Computed values

Al2MnO4 spinel; DFT-PBEsol (remark: doubtful); hole effective mass (harmonic mean over directions) 4.132 mₑ